Simulation summary

* amorphous InGaZnO4 (a-InGaZnO4), Ga atom (neighbours O at 1.83, 1.85, 1.86 and 1.92 Å; nearest metal Zn at 2.89 Å; 6.32 Å from the defect) at an O vacancy holding one H (charge 0; as H on metal; the missing O was bonded to 3 In and 1 Zn; nearest metals In at 2.1 Å, Zn at 2.3 Å, In at 2.5 Å, In at 2.8 Å and Ga at 3.0 Å): r2SCAN (remark: not checked against measurements; a learned potential made the glass; this method's Ga and In couplings were 30 to 70% too small in two measured radicals; the isotropic part lacks core polarization; this form is never the stable one in HSE06) A_iso(⁶⁹Ga) -40.2 MHz, smallest-magnitude principal component of the ⁶⁹Ga HFC tensor -30.6 MHz, gallium-69 principal hyperfine parameter A of intermediate magnitude -44.8 MHz, ⁶⁹Ga hyperfine coupling Azz (largest-magnitude principal value) -45.3 MHz